compound; symmetry; functional; calculated smallest valence-to-conduction band separation at the same k-point [eV]
CsLi2Sb; Pmmn; DFT (r2SCAN); 1.23
LuOI; P4/nmm, #129; hybrid DFT (HSE06); 4.60
CaMg₅Sb₂As₂; P3̄m1, #164; hybrid DFT (HSE06); 1.88
Li₅InO₄; P2/m, #10; hybrid DFT (HSE06); 5.25